First-principles data

In-doped wurtzite AlN with In on 8.33% of cation sites, (0001) film, -3% biaxial strain, Al$_{44}$In$_{4}$N$_{48}$ SQS cell, homogeneous polarization switching via the h-BN-like structure | DFT-PBEsol (remark: not checked against measurements) | barrier height for polarization switching 694.7 meV per formula unit | ΔE(reversed − initial), same dopant site occupancy 0.0 meV per formula unit | spontaneous polarisation along c, taken as half the switched charge 146.6 μC/cm2
polar orthorhombic (Pca21) ZrO2 with Ca on 3.12% of the cation sites and compensating vacancies on 1.56% of the O sites, (001) film at +3% biaxial strain, one quasi-random Zr31CaO63 cell, lowest unconstrained path found for polarization reversal in 32 formula units | HSE06 on r²SCAN+rVV10 geometries (remark: not checked against measurements; the path passes a structure below both polar states; its saddle is one of uniform reversal) | barrier height for polarization switching 1.0 meV per formula unit
polar orthorhombic (Pca21) HfO$_{2}$ with Nb on 12.5% of the cation sites and N on 6.25% of the anion sites, zero external stress, one special quasi-random Hf$_{28}$Nb$_{4}$O$_{60}$N$_{4}$ cell, domain-wall-free switching with interchange of the spacer and polar layers | HSE06 on r²SCAN+rVV10 geometries (remark: not checked against measurements; may be too low, as this method's own top may lie elsewhere) | barrier height for polarization switching 53.2 meV per formula unit
wurtzite ZnO with Na on 4.17% of the cation sites and Sc on 4.17% of the cation sites, stress-free, one quasi-random Zn44Na2Sc2O48 cell, lowest unconstrained path found for polarization reversal in 48 formula units | DFT-PBEsol (remark: not checked against measurements) | barrier height for polarization switching 55.2 meV per formula unit
ZrO$_{2}$:Si (Pca2₁, Si on 6.25% of cation sites), (111) film, +1% biaxial strain, Zr$_{30}$Si$_{2}$O$_{64}$ SQS cell, homogeneous polarization switching with polar and spacer layers interchanged | r²SCAN+rVV10 (remark: not checked against measurements; the polar phase is strongly distorted) | barrier height for polarization switching 20.6 meV per formula unit | ΔE(reversed − initial), same dopant site occupancy 0.0 meV per formula unit | spontaneous polarisation along c, taken as half the switched charge 38.2 μC/cm2 | spontaneous polarisation normal to the film surface, P$_{s}$,⊥ 22.0 μC/cm2
Gd-doped wurtzite AlN with Gd on 8.33% of cation sites, (0001)-oriented film at -1% biaxial strain, single Al$_{44}$Gd$_{4}$N$_{48}$ special quasirandom structure, lowest unconstrained polarization-switching path found for 48 formula units | DFT (LDA) (remark: not checked against measurements) | barrier height for polarization switching 75.7 meV per formula unit
Pca2₁ Hf$_{0.5}$Zr$_{0.5}$O$_{2}$ with 6.25% Y on cation sites, compensated by vacancies on 1.56% of O sites, (111) film, -2% biaxial strain, Hf$_{15}$Zr$_{15}$Y$_{2}$O$_{63}$ SQS cell, homogeneous polarization switching via the tetragonal phase | DFT-r2SCAN (remark: not checked against measurements) | barrier height for polarization switching 43.4 meV per formula unit | ΔE(reversed − initial), same dopant site occupancy 20.2 meV per formula unit | spontaneous polarisation along c, taken as half the switched charge 50.2 μC/cm2
wurtzite GaN with Lu on 8.33% of the cation sites, (0001) film at -2% biaxial strain, one quasi-random Ga44Lu4N48 cell, uniform polarization reversal through the layered hexagonal structure | DFT-PBEsol (remark: not checked against measurements) | barrier height for polarization switching 579.8 meV per formula unit | ΔE(reversed − initial), same dopant site occupancy 0.0 meV per formula unit | spontaneous polarisation along c, taken as half the switched charge 137.1 μC/cm2
polar orthorhombic (Pca21) HfO$_{2}$ with Y on 12.5% of the cation sites and F on 6.25% of the anion sites, zero external stress, one special quasi-random Hf$_{28}$Y$_{4}$O$_{60}$F$_{4}$ cell, domain-wall-free switching with interchange of the spacer and polar layers | DFT-PBEsol (remark: not checked against measurements; another path to the same state is lower) | barrier height for polarization switching 111.0 meV per formula unit
HfO$_{2}$:Ce (Pca2₁, Ce on 6.25% of cation sites), (111) film, -2% biaxial strain, Hf$_{30}$Ce$_{2}$O$_{64}$ SQS cell, homogeneous polarization switching via the tetragonal phase | HSE06 on r²SCAN+rVV10 geometries (remark: not checked against measurements; the tetragonal structure is distorted) | barrier height for polarization switching 48.3 meV per formula unit
Pca2₁ ZrO$_{2}$ with 3.12% Mg on cation sites, compensated by vacancies on 1.56% of O sites, (111) film, -1% biaxial strain, Zr$_{31}$MgO$_{63}$ SQS cell, homogeneous polarization switching via Pbcm with O crossing the cation planes | r²SCAN+rVV10 (remark: not checked against measurements) | barrier height for polarization switching 120.3 meV per formula unit | ΔE(reversed − initial), same dopant site occupancy 0.1 meV per formula unit | spontaneous polarisation along c, taken as half the switched charge 64.6 μC/cm2 | spontaneous polarisation normal to the film surface, P$_{s}$,⊥ 38.1 μC/cm2
HfO$_{2}$:Si (Pca2₁, Si on 6.25% of cation sites), (111) film, +2% biaxial strain, Hf$_{30}$Si$_{2}$O$_{64}$ SQS cell, homogeneous polarization switching via the tetragonal phase | HSE06 on r²SCAN+rVV10 geometries (remark: not checked against measurements; the polar phase is strongly distorted; the path passes a structure below both polar states; the tetragonal structure is distorted) | barrier height for polarization switching 6.7 meV per formula unit
Pca2₁ ZrO$_{2}$ with La on 6.25% and Ta on 6.25% of the cation sites, zero stress, single Zr$_{28}$La$_{2}$Ta$_{2}$O$_{64}$ SQS, homogeneous polarization switching via Pbcm, O ions crossing the cation planes | DFT-r2SCAN (remark: not checked against measurements) | barrier height for polarization switching 130.3 meV per formula unit | ΔE(reversed − initial), same dopant site occupancy 0.0 meV per formula unit | spontaneous polarisation along c, taken as half the switched charge 68.9 μC/cm2
polar orthorhombic (Pca2_1) HfO$_{2}$, La on 6.25% of cation sites, Y on 6.25% of cation sites, compensating O vacancies on 3.12% of O sites, zero external stress, one special quasi-random Hf$_{28}$La$_{2}$Y$_{2}$O$_{62}$ cell, domain-wall-free switching with interchange of the spacer and polar layers | DFT (LDA) (remark: not checked against measurements) | barrier height for polarization switching 66.9 meV per formula unit | ΔE(reversed − initial), same dopant site occupancy 58.0 meV per formula unit | spontaneous polarisation along c, taken as half the switched charge 43.8 μC/cm2
wurtzite AlN with Mg on 16.7% of the cation sites and Ti on 16.7% of the cation sites, stress-free, one quasi-random Al32Mg8Ti8N48 cell, uniform polarization reversal through the layered hexagonal structure | r²SCAN+rVV10 (remark: not checked against measurements) | barrier height for polarization switching 91.5 meV per formula unit | ΔE(reversed − initial), same dopant site occupancy -1.3 meV per formula unit | spontaneous polarisation along c, taken as half the switched charge 124.4 μC/cm2
wurtzite GaN with Zn on 2.08% of the cation sites and O on 2.08% of the anion sites, stress-free, one quasi-random Ga47ZnN47O cell, lowest unconstrained path found for polarization reversal in 48 formula units | DFT-r2SCAN (remark: not checked against measurements) | barrier height for polarization switching 113.3 meV per formula unit
wurtzite-structure GaN containing 12.5 at.% zinc and 4.17 at.% molybdenum relative to total cations, stress-free, one Ga$_{40}$Zn$_{6}$Mo$_{2}$N$_{48}$ SQS, homogeneous ferroelectric reversal along the path through the layered-hexagonal nonpolar reference | DFT-PBEsol (remark: not checked against measurements) | barrier height for polarization switching 346.1 meV per formula unit | ΔE(reversed − initial), same dopant site occupancy 5.1 meV per formula unit | spontaneous polarisation along c, taken as half the switched charge 131.8 μC/cm2
HfO$_{2}$:Si (Pca2₁, Si on 6.25% of cation sites), zero stress, single Hf$_{30}$Si$_{2}$O$_{64}$ SQS, homogeneous polarization switching via Pbcm, O ions crossing the cation planes | r²SCAN+rVV10 (remark: not checked against measurements) | barrier height for polarization switching 191.3 meV per formula unit | ΔE(reversed − initial), same dopant site occupancy 0.1 meV per formula unit | spontaneous polarisation along c, taken as half the switched charge 81.0 μC/cm2
La-doped wurtzite GaN with La on 4.17% of cation sites, stress-free, one Ga$_{46}$La$_{2}$N$_{48}$ SQS, homogeneous ferroelectric reversal along the path through the layered-hexagonal nonpolar reference | r²SCAN+rVV10 (remark: not checked against measurements) | barrier height for polarization switching 469.0 meV per formula unit | ΔE(reversed − initial), same dopant site occupancy 0.0 meV per formula unit | spontaneous polarisation along c, taken as half the switched charge 131.0 μC/cm2
polar orthorhombic (Pca2_1) Hf$_{0.5}$Zr$_{0.5}$O$_{2}$, Y on 6.25% of cation sites, Ge on 3.12% of cation sites, compensating O vacancies on 1.56% of O sites, fully relaxed, one Zr$_{15}$Hf$_{14}$Y$_{2}$GeO$_{63}$ SQS, uniform switching through the tetragonal P4_2/nmc structure | r²SCAN+rVV10 (remark: not checked against measurements) | barrier height for polarization switching 42.1 meV per formula unit | ΔE(reversed − initial), same dopant site occupancy 25.7 meV per formula unit | spontaneous polarisation along c, taken as half the switched charge 45.3 μC/cm2
polar orthorhombic (Pca21) HfO2 with Ba on 3.12% of the cation sites and compensating vacancies on 1.56% of the O sites, (111) film at -2% biaxial strain, one quasi-random Hf31BaO63 cell, uniform polarization reversal with oxygen crossing the cation planes, through Pbcm | DFT-r2SCAN (remark: not checked against measurements) | barrier height for polarization switching 150.6 meV per formula unit | ΔE(reversed − initial), same dopant site occupancy -5.2 meV per formula unit | spontaneous polarisation along c, taken as half the switched charge 64.1 μC/cm2
Hf$_{0.5}$Zr$_{0.5}$O$_{2}$ in space group Pca2₁ (No. 29), (111) film, -3% biaxial strain, Hf$_{16}$Zr$_{16}$O$_{64}$ SQS cell, homogeneous polarization switching with polar and spacer layers interchanged | r²SCAN+rVV10 (remark: not checked against measurements) | barrier height for polarization switching 32.5 meV per formula unit | spontaneous polarisation along c, taken as half the switched charge 59.3 μC/cm2 | spontaneous polarisation normal to the film surface, P$_{s}$,⊥ 35.8 μC/cm2
Pca2₁ ZrO$_{2}$ with Sc on 3.12% and Nb on 3.12% of the cation sites, zero external stress, one special quasi-random Zr$_{30}$ScNbO$_{64}$ cell, domain-wall-free switching with interchange of the spacer and polar layers | DFT-r2SCAN (remark: not checked against measurements; another path to the same state is lower) | barrier height for polarization switching 71.2 meV per formula unit
polar orthorhombic (Pca2_1) Hf$_{0.5}$Zr$_{0.5}$O$_{2}$, Ga on 6.25% of cation sites, Sc on 6.25% of cation sites, compensating O vacancies on 3.12% of O sites, zero stress, single Hf$_{14}$Zr$_{14}$Ga$_{2}$Sc$_{2}$O$_{62}$ SQS, homogeneous polarization switching via Pbcm, O ions crossing the cation planes | HSE06 on r²SCAN+rVV10 geometries (remark: not checked against measurements; a more distorted form of the stress-free polar phase is lower; includes an atom's hop to another site) | barrier height for polarization switching 161.8 meV per formula unit
polar orthorhombic (Pca21) ZrO2 with Sn on 3.12% of the cation sites and uncompensated vacancies on 1.56% of the O sites, stress-free, one quasi-random Zr31SnO63 cell, uniform polarization reversal through the tetragonal structure | DFT-PBEsol (remark: not checked against measurements) | barrier height for polarization switching 39.4 meV per formula unit | ΔE(reversed − initial), same dopant site occupancy 26.9 meV per formula unit | spontaneous polarisation along c, taken as half the switched charge 49.4 μC/cm2
polar orthorhombic (Pca21) HfO2 with Y on 6.25% of the cation sites and Nb on 6.25% of the cation sites, stress-free, one quasi-random Hf28Y2Nb2O64 cell, lowest unconstrained path found for polarization reversal in 32 formula units | DFT (LDA) (remark: not checked against measurements) | barrier height for polarization switching 55.1 meV per formula unit
Pca2₁ ZrO$_{2}$ with In on 12.5% and Nb on 12.5% of the cation sites, zero external stress, one special quasi-random Zr$_{24}$In$_{4}$Nb$_{4}$O$_{64}$ cell, domain-wall-free switching with interchange of the spacer and polar layers | HSE06 on r²SCAN+rVV10 geometries (remark: not checked against measurements) | barrier height for polarization switching 32.7 meV per formula unit
ZrO$_{2}$:Sn (Pca2₁, Sn on 12.5% of cation sites), cell relaxed to zero stress, single Zr$_{28}$Sn$_{4}$O$_{64}$ SQS, lowest-energy polarization inversion path found with no imposed uniformity, 32 f.u. | r²SCAN+rVV10 (remark: not checked against measurements; the saddle is unconfirmed) | barrier height for polarization switching 26.9 meV per formula unit
polar orthorhombic (Pca2_1) Hf$_{0.5}$Zr$_{0.5}$O$_{2}$, Y on 6.25% of cation sites, Ga on 6.25% of cation sites, compensating O vacancies on 3.12% of O sites, zero external stress, one special quasi-random Hf$_{14}$Zr$_{14}$Y$_{2}$Ga$_{2}$O$_{62}$ cell, domain-wall-free switching with interchange of the spacer and polar layers | DFT-PBEsol (remark: not checked against measurements) | barrier height for polarization switching 47.4 meV per formula unit | ΔE(reversed − initial), same dopant site occupancy 41.5 meV per formula unit | spontaneous polarisation along c, taken as half the switched charge 39.3 μC/cm2
polar orthorhombic (Pca21) Hf0.5Zr0.5O2 with Al on 3.12% of the cation sites, Y on 3.12% of the cation sites and compensating vacancies on 1.56% of the O sites, stress-free, one quasi-random Hf15Zr15AlYO63 cell, uniform polarization reversal with oxygen crossing the cation planes, through Pbcm | DFT-PBEsol (remark: not checked against measurements) | barrier height for polarization switching 135.8 meV per formula unit | ΔE(reversed − initial), same dopant site occupancy 0.1 meV per formula unit | spontaneous polarisation along c, taken as half the switched charge 69.8 μC/cm2
wurtzite-structure AlN containing 4.17 at.% zinc and 4.17 at.% hafnium relative to total cations, stress-free, one Al$_{44}$Zn$_{2}$Hf$_{2}$N$_{48}$ SQS, homogeneous ferroelectric reversal along the path through the layered-hexagonal nonpolar reference | r²SCAN+rVV10 (remark: not checked against measurements) | barrier height for polarization switching 207.9 meV per formula unit | ΔE(reversed − initial), same dopant site occupancy 3.0 meV per formula unit | spontaneous polarisation along c, taken as half the switched charge 131.5 μC/cm2
Pca2₁ HfO$_{2}$ with 3.12% Sr on cation sites, compensated by vacancies on 1.56% of O sites, (001) film, -2% biaxial strain, Hf$_{31}$SrO$_{63}$ SQS cell, homogeneous polarization switching via Pbcm with O crossing the cation planes | HSE06 on r²SCAN+rVV10 geometries (remark: not checked against measurements) | barrier height for polarization switching 160.3 meV per formula unit